DFT results

L12 MgAg₃ (No. 221), (1 1 1)-oriented surface, 9.4 Å slab by revPBE -> WF 4.15 eV
trigonal TaW₂ (No. 164), (101̄0)-oriented surface, 3.9 Å slab by r2SCAN meta-GGA -> WF 4.41 eV
orthorhombic HfTi₂N₃ (No. 71), (0 0 1)-oriented surface, 9.3 Å slab by GGA-PBE -> WF 3.27 eV
orthorhombic ScVGe₂ (No. 31), (1 0 0)-oriented surface, 5.6 Å slab by GGA-PBE -> WF 3.76 eV